Simulation summary

Pd₄Fe₄B (I4/mmm, #139), (101) surface
functional: r²SCAN
surface energy γ: 1.6 J/m^2

Ca₂BaO₃ (P3̄m1, #164)
functional: r²SCAN
atomic volume: 16 Å³/atom